Simulation summary

- triclinic ordered Zr0.5Ti0.5Cl2Br2 [P-1, no. 2], 2:2 superlattice: HSE06+D3 (remark: doubtful: two programs disagree under rev-vdW-DF2) lattice constant b 8.064 Å
- orthorhombic CuAu2 [Cmcm, no. 63]: DFT (PBEsol) (remark: doubtful) lattice constant b 12.18 Å, lattice constant c 4.111 Å